DFT results

Task: estimate the r2SCAN+rVV10 result for the (110) surface of Ba2PdH4 [P21/m].
Answer: surface energy 0.59 J m⁻²

Task: estimate the DFT-r2SCAN result for the monoclinic ordered Zr2W1.5Mo1.5Re(11-3) surface [#12].
Answer: surface energy 3.05 J m⁻²

Q: What does r2SCAN+rVV10 give for the monoclinic titanium trisulfide(001) surface [#11]?
A: The surface energy is 0.18 J m⁻².

Q: What does DFT-r2SCAN give for the (11-3) surface of (SF6)(F2) [C2/c]?
A: The surface energy is 0.02 J m⁻².